Calculated properties

formula  symmetry  case  theory  result
Mg2YPt9  P4/mmm  -  DFT-HSE06  electronic density of states near the Fermi level (within about 0.4 eV) 0.607 states/eV per atom
HfSeTe3Zr  Cm, no. 8  I at the Te position (site 2 of 3), 1-in-18 replacement  mBEEF  electronic density of states near the Fermi level (within about 0.4 eV) 0.263 states/eV per atom
Cu7Ni  P2/m, no. 10  neutral Cu vacancy defect (site 3 of 5), 32-atom supercell  optB86b-vdW  electronic density of states near the Fermi level (within about 0.4 eV) 0.474 states/eV per atom
Ir3MoZr4  I4/mmm, no. 139  neutral Zr vacancy defect, 32-atom supercell  DFT-r2SCAN  electronic density of states near the Fermi level (within about 0.4 eV) 0.430 states/eV per atom
Al4MnNi2  R-3m, no. 166  -  DFT-r2SCAN  electronic density of states near the Fermi level (within about 0.4 eV) 0.379 states/eV per atom; spin polarization near the Fermi level -13.93 %; maximum local spin moment 3.367 μB
W2MoAl  P42/mmc  In substituting for Al, 1 in 8  EV93  electronic density of states near the Fermi level (within about 0.4 eV) 0.411 states/eV per atom
NbNi2Te2Se  P-1  -  DFT-PBEsol  electronic density of states near the Fermi level (within about 0.4 eV) 0.607 states/eV per atom
CuNi3  Pmm2, no. 25  -  DFT-r2SCAN  electronic density of states near the Fermi level (within about 0.4 eV) 1.093 states/eV per atom; spin polarization near the Fermi level -69.99 %; maximum local spin moment 0.723 μB
CaLa2Zn  P4/mmm, no. 123  neutral N interstitial, 32-atom supercell  r2SCAN+SOC  electronic density of states near the Fermi level (within about 0.4 eV) 1.016 states/eV per atom
TaSi2  P3212  Sc substituting for Ta, 1 in 9  r2SCAN+rVV10  electronic density of states near the Fermi level (within about 0.4 eV) 0.256 states/eV per atom
BiGaSr  Pnma, no. 62  neutral antisite Ga on the Bi sublattice, 24-atom supercell  DFT-r2SCAN  electronic density of states near the Fermi level (within about 0.4 eV) 0.253 states/eV per atom
FeSi2  P4/mmm  V substituting for Si, 1 in 16  DFT-r2SCAN  electronic density of states near the Fermi level (within about 0.4 eV) 0.488 states/eV per atom